Simulation summary

LAK with a full core hole on r²SCAN geometries gives an O atom (neighbours Ga at 2.05 Å (which has 6 O), Zn at 2.05 Å (5 O), Ga at 2.09 Å (4 O), In at 2.15 Å (5 O); 2.85 Å from the defect) at an O vacancy (charge 0; the missing O was bonded to 2 Ga and 1 Zn; nearest metals Ga at 1.6 Å, Zn at 1.6 Å, Ga at 1.7 Å, Zn at 3.1 Å and In at 3.3 Å) in InGaZnO₄ in the amorphous phase (spectral broadening 1 eV, measured ZnO peak used as the energy calibration standard) (remark: not checked against measurements; a learned potential made the glass) an O K-edge absorption intensity at the top of peak 1 of 4 (as a cross section) of 1.04 Mb, a maximum cross-section σ_max of O K-edge absorption peak 2 of 4 of 0.73 Mb, an oxygen K-edge X-ray absorption cross section at peak 3 of 4 of 0.62 Mb and a σ_peak (O K-edge, peak 4 of 4) of 0.39 Mb.